Computed values

With r2SCAN, we obtain for Al_Cd in CdZn₃Te₄ [No. 160] (1 in every 4 substituted) a lattice constant a of 4.398 Å, a lattice constant c of 43.20 Å, a mean distance from the doped site to its 4 nearest neighbours of 2.668 Å and a change in volume per atom of -0.055 %.

Calculations on Ti_V (site 3 of 3) in Ba₂V₃O₉ [No. 4] (1 in every 6 substituted) with HSE06 yield a lattice constant a of 8.487 Å, a lattice constant b of 5.884 Å, a lattice constant c of 9.388 Å, a mean distance from the doped site to its nearest neighbour of 1.732 Å and a change in volume per atom of 0.695 %.

Calculations on W_Si in ilmenite-type zinc metasilicate [No. 148] (1 in every 8 substituted) with r2SCAN yield a lattice constant a of 4.824 Å, a lattice constant c of 13.78 Å, a mean distance from the doped site to its 6 nearest neighbours of 2.010 Å and a change in volume per atom of 3.314 %.

Calculations on Co20Al3B6 [Fm-3m] with PBEsol yield a lattice constant a of 10.33 Å.

Calculations on Sn₂Ge₅Si [No. 6] with r2SCAN yield a lattice constant a of 6.837 Å, a lattice constant b of 4.133 Å and a lattice constant c of 7.164 Å.

Calculations on TaNb₇AsP₇ [No. 3] with r2SCAN yield a lattice constant a of 4.741 Å, a lattice constant b of 11.49 Å and a lattice constant c of 4.742 Å.

Calculations on Ga_Cd in Cd₂HgSeTe₂ [No. 36] (dopant: Ga, 8.33%) with r2SCAN yield a lattice constant a of 13.64 Å, a lattice constant b of 7.885 Å, a lattice constant c of 7.398 Å, a mean distance from the doped site to its 4 nearest neighbours of 2.664 Å and a change in volume per atom of -0.104 %.

Calculations on CdHg₃Zn₄Te₈ [No. 25] with r2SCAN yield a lattice constant a of 4.472 Å, a lattice constant b of 8.969 Å and a lattice constant c of 12.72 Å.

Calculations on Hg₃Zn₁₂S₃As₂Se₁₀ [No. 8] (pair in the close arrangement) with r2SCAN yield a lattice constant a of 6.913 Å, a lattice constant b of 11.98 Å, a lattice constant c of 16.97 Å and a shortest distance between the two As atoms of 3.990 Å.

Calculations on Ge_Si (site 1 of 5) in Ti₃Si₅C₈ [No. 160] (dopant: Ge, 20%) with HSE06 yield a lattice constant a of 3.170 Å, a lattice constant c of 63.25 Å, a mean distance from the doped site to its 4 nearest neighbours of 1.958 Å and a change in volume per atom of 1.823 %.

Experiment gives TiAl (P4/mmm) a density of 3.9 g/cm³. With r2SCAN, we obtain for titanium monoaluminide [No. 166] a lattice constant a of 2.915 Å, a lattice constant c of 27.45 Å, a density of 3.692 g/cm³, a mean distance to the nearest neighbour of 2.822 Å and a shortest distance between two atoms of 2.800 Å.

Calculations on Ge_Al in CaAl₂Te₄ [No. 66] (1 in every 12 substituted) with r2SCAN yield a lattice constant a of 6.781 Å, a lattice constant b of 11.55 Å, a lattice constant c of 11.54 Å, a mean distance from the doped site to its 4 nearest neighbours of 2.731 Å and a change in volume per atom of 0.189 %.